Calculated properties

compound, space group, functional, result
Ba4NiSbO8, "Cmmm, orthorhombic", r²SCAN+U, current spin polarization along the optimal direction 0.0 %; maximum altermagnetic splitting ΔE_max 0.00 eV; mean altermagnetic spin-splitting energy ⟨ΔE⟩ 0.000 eV
Ruddlesden-Popper Sr3Fe2O7, -, r2SCAN, G 81 GPa; Young's modulus E 203 GPa